DFT results

1. Co2PdTe4 (Fd-3m): r2SCAN plasma energy 2.7 eV, root mean square Fermi speed 0.40 ×10⁶ m/s, coupling weighted logarithmic mean phonon energy 13 meV, coupling weighted root mean square phonon energy 18 meV, lambda times mean square phonon energy 110 meV², phonon energy below which half of lambda lies 14 meV
2. Y3NbO7 (C222_1), holes: HSE06 with spin–orbit coupling Seebeck coefficient at 900 K (doping 1e+18 per cm³) 756 μV/K, Seebeck coefficient at 900 K (doping 1e+19 per cm³) 558 μV/K, Seebeck coefficient at 900 K (doping 1e+20 per cm³) 361 μV/K, Seebeck coefficient at 900 K (doping 1e+21 per cm³) 179 μV/K
3. SrCuScSe2S (Cmcm): r2SCAN formation energy -1.8 eV/atom
4. scheelite-type BiAsO4: r2SCAN highest phonon frequency 861 cm-1, highest longitudinal phonon frequency at gamma 861 cm-1, mean phonon frequency 359 cm-1, Debye temperature of the mean phonon frequency 688 K, widest phonon gap 211 cm-1, zero point energy 66.7 meV/atom
5. BaAg2GeSe2S2 (C2): r2SCAN+rVV10 and r2SCAN elastic constant (C46) -0.8 GPa
6. high carnegieite (NaAlSiO4), CB electrons: HSE06 with spin–orbit coupling highest power factor over relaxation time (300 K) 3.0 ×10¹⁰ W/(m K² s), highest power factor over relaxation time (600 K) 8.3 ×10¹⁰ W/(m K² s), highest power factor over relaxation time (900 K) 16 ×10¹⁰ W/(m K² s)
7. KNaThF6 (P-3): r2SCAN formation energy -3.9 eV/atom
8. NaZnP (P4/nmm), at 300 K: r2SCAN lattice thermal conductivity 3.1 W/(m K), isotopically pure lattice thermal conductivity 3.2 W/(m K), lattice thermal conductivity in 100 nm grains 2.4 W/(m K), lattice thermal diffusivity 1.5 mm²/s, isochoric heat capacity 2.08 MJ/(m³ K), heat capacity weighted anharmonic linewidth percent of frequency 3.2
9. Sr2Cu(AsO4)2 (C2/m): r2SCAN (remark: without LO-TO splitting) highest zone-center phonon 902 cm-1
10. BeAs2 (C2/c), at 600 K: r2SCAN lattice thermal conductivity 19 W/(m K), isotopically pure lattice thermal conductivity 19 W/(m K), lattice thermal conductivity in 100 nm grains 8.2 W/(m K), lattice thermal diffusivity 9.3 mm²/s, isochoric heat capacity 2.08 MJ/(m³ K), heat capacity weighted anharmonic linewidth percent of frequency 0.80
11. MgZnSeS (R3m), holes: r2SCAN with spin–orbit coupling Seebeck coefficient at 600 K (doping 1e+18 per cm³) 595 μV/K, Seebeck coefficient at 600 K (doping 1e+19 per cm³) 399 μV/K, Seebeck coefficient at 600 K (doping 1e+20 per cm³) 216 μV/K, Seebeck coefficient at 600 K (doping 1e+21 per cm³) 91 μV/K
12. MgGaAlTe3Se (P1), at 600 K: r2SCAN+rVV10 lattice thermal conductivity 2.5 W/(m K), isotopically pure lattice thermal conductivity 2.6 W/(m K), lattice thermal conductivity in 100 nm grains 1.7 W/(m K), lattice thermal diffusivity 1.9 mm²/s, isochoric heat capacity 1.35 MJ/(m³ K), heat capacity weighted anharmonic linewidth percent of frequency 2.3